Computed values

* V_O near the a-Al$_{2}$O$_{3}$/1L-WSe$_{2}$ interface, within a-Al$_{2}$O$_{3}$, 5.8 Å beyond interface 1, first shell of 4 Al: HSE06+D3(BJ) (remark: one site in one model; a metastable level; this method missed its lab check) Fermi level at the +1/0 charge-state crossover, relative to the monolayer WSe$_{2}$ VBM 1.25 eV, (+1/0) transition level below the conduction band minimum of monolayer WSe$_{2}$ 0.49 eV, E$_{t}$ − E$_{v}$ (+1/0), a-Al$_{2}$O$_{3}$ 3.56 eV, conduction band minimum of amorphous Al$_{2}$O$_{3}$ minus the (+1/0) charge transition level 1.87 eV
* W substituting for Hf near the interface of amorphous HfO$_{2}$ on single-layer WSe$_{2}$, within a-HfO$_{2}$, 5.9 Å beyond interface 1, first shell of 7 O: HSE06+D3(BJ) (remark: one site in one model; one charge is only metastable; the glass itself may hold the carrier; not converged with the cell's size; this method missed its lab check) Fermi level at the 0/-1 charge-state crossover, relative to the monolayer WSe$_{2}$ VBM 2.09 eV, (0/-1) transition level below the conduction band minimum of monolayer WSe$_{2}$ -0.34 eV, E$_{t}$ − E$_{v}$ (0/-1), a-HfO$_{2}$ 4.43 eV, conduction band minimum of amorphous HfO$_{2}$ minus the (0/-1) charge transition level 1.13 eV